DFT results

Calculations on the reaction Ru(dmpd)* + H* → Ru* + Hdmpd* on Ru(0001) (Hdmpd: 2,4-dimethyl-1,3-pentadiene, dmpd: 2,4-dimethylpentadienyl) with RPBE//rev-vdW-DF2 (remark: this method puts whole depositions too far uphill) yield a reaction energy with each species adsorbed separately of 0.42 eV.
Calculations on MoI* + * → Mo* + I* on Mo(321), with * a surface site with r2SCAN+rVV10//rev-vdW-DF2 (remark: this method puts whole depositions too far uphill) yield a reaction energy with each species adsorbed separately of 0.10 eV.